With r2SCAN meta-GGA, we obtain for a Fe-for-Cu substitution in SrCu2O2 (I41/amd) (1 in 12) a net spin magnetization integrated over the cell of 3 Bohr magnetons and a maximum site-projected spin moment of 2.716 Bohr magnetons.
Calculations on a neutral missing F atom in NaSnGaF6 (P312) (27-atom cell) with WC yield a net spin magnetization integrated over the cell of 1 Bohr magnetons and a maximum site-projected spin moment of 0.475 Bohr magnetons.
With GGA-PBEsol, we obtain for Ti6O11Cl (Cm) (close pair) (remark: doubtful) a net spin magnetization integrated over the cell of 0.229 Bohr magnetons and a maximum site-projected spin moment of 0.049 Bohr magnetons.
Calculations on a Sc-for-Ti substitution (site 1 of 2) in 6H-BTO (1 in 6) with r2SCAN meta-GGA yield a net spin magnetization integrated over the cell of 1 Bohr magnetons and a maximum site-projected spin moment of 0.125 Bohr magnetons.